First-principles data

[RPBE on rescaled r²SCAN geometries] elemental silver [Fm-3m, cubic], isolated 0.71 nm thick (111) slab, slab of 3 atomic layers, ordered Cl adlayer (6.9 atoms/nm²) on the top surface: density of states at the Fermi energy per conductor atom = 0.501 states/(eV atom)
[r²SCAN on PBEsol geometries] cobalt disilicide [Fm-3m, cubic], random substitution of cobalt by fluorine, concentration 17% on the cobalt sublattice, 5.8 per 100 sites overall (remark: many defects may have changed form on relaxing; not fully relaxed): density of states at the Fermi level = 0.21 states/(eV atom)
[RPBE on rescaled r²SCAN geometries] Au [Fm-3m], free-standing 0.71 nm thick (111) film, 3 atomic layers, with 6.8 N atoms/nm² adsorbed in an ordered layer on the top face: density of states at the Fermi energy per conductor atom = 0.512 states/(eV atom)
[LDA on PBEsol geometries] copper [Fm-3m, cubic], random substitution of copper by palladium, 25.0 defects per 100 lattice sites: density of states at the Fermi level = 0.33 states/(eV atom)
[PBEsol on rescaled r²SCAN geometries] zirconium trialuminide [I4/mmm, tetragonal], isolated 1.08 nm thick (001) slab, D0₂₃, 7 atomic layers, symmetric Al termination, cleaved 2.14 Å above the next Al–Zr plane: density of states at the Fermi level = 0.513 states/(eV atom)
[RPBE on rescaled r²SCAN geometries] AlOs [Pm-3m, cubic], isolated 0.64 nm thick (110) slab, number of atomic layers N = 3: density of states at the Fermi level = 1.13 states/(eV atom)
[LDA on PBEsol geometries] zirconium mononitride [Fm-3m, cubic], random substitution of zirconium by tantalum, concentration 6% on the zirconium sublattice, 2.9 per 100 sites overall: density of states at the Fermi level = 0.30 states/(eV atom)
[RPBE on rescaled r²SCAN geometries] hafnium mononitride [Fm-3m, cubic], freestanding [111]-oriented nanowire, 0.43 nm in diameter,, 10-atom Hf5N5 repeat unit: smearing-broadened DOS(EF) for an in-gap Fermi level = 0.0041 states/(eV atom)
[PBEsol] Ni2Al3 [P-3m1], randomly placed N atoms on Ni sites, 6.0 per 100 lattice sites, or 15% of the Ni sites (remark: many defects may have changed form on relaxing): density of states at the Fermi level = 0.28 states/(eV atom)
[r2SCAN] platinum monosilicide [Pnma, orthorhombic], freestanding [100]-oriented nanowire, 1.17 nm in diameter,, 40-atom Pt20Si20 repeat unit (remark: partly reconstructed from the ideal cut): density of states at the Fermi level = 0.356 states/(eV atom)
[PBEsol on rescaled r²SCAN geometries] osmium monosilicide [Pm-3m, cubic], isolated 3.95 nm thick (110) slab, number of atomic layers N = 19: density of states at the Fermi level = 0.238 states/(eV atom)
[LDA on PBEsol geometries] Ni48Al12C40 in amorphous form, structure obtained by quenching the liquid (remark: some light atoms bonded to each other; not fully relaxed; a learned potential made the glass): density of states at the Fermi level = 0.41 states/(eV atom)
[r²SCAN on PBEsol geometries] copper dialuminide [I4/mcm, tetragonal], random substitution of aluminum by tungsten, concentration 4% on the aluminum sublattice, 2.9 per 100 sites overall: density of states at the Fermi level = 0.33 states/(eV atom)
[RPBE on rescaled r²SCAN geometries] WC [P-6m2], free-standing 0.71 nm thick (0001) film, 5 atomic layers, both faces W-terminated, with 6.8 H atoms/nm² adsorbed in an ordered layer on the top face: density of states at the Fermi energy per conductor atom = 0.461 states/(eV atom)
[r²SCAN on PBEsol geometries] iridium [Fm-3m, cubic], random substitution of iridium by tantalum, 5.8 defects per 100 lattice sites: density of states at the Fermi level = 0.80 states/(eV atom)
[r2SCAN] AlIr [Pm-3m, cubic], isolated 5.08 nm thick (110) slab, number of atomic layers N = 24: density of states at the Fermi level = 0.197 states/(eV atom)
[PBEsol on rescaled r²SCAN geometries] Rh [Fm-3m], free-standing 1.21 nm thick (110) film, 9 atomic layers, with 9.8 N atoms/nm² adsorbed in an ordered layer on the top face (remark: functionals differ widely on its moments): density of states at the Fermi energy per conductor atom = 1.60 states/(eV atom)
[LDA on PBEsol geometries] aluminium [Fm-3m, cubic], random substitution of aluminum by bromine, 5.8 defects per 100 lattice sites (remark: the lattice partly rebuilt itself on relaxing; a cell changed shape, which a film might not allow): density of states at the Fermi level = 0.41 states/(eV atom)